Computed values

crystal, space group, case, theory, remark, ΔV_atom/V_atom [%]
CuRh2O4, "Fd-3m, No. 227", "oxygen-site nitrogen, 1 in 16", r²SCAN, "doubtful: the cells may differ in a second way, such as a distortion that only some of them made, so their differences needn't come from the stated change", -0.753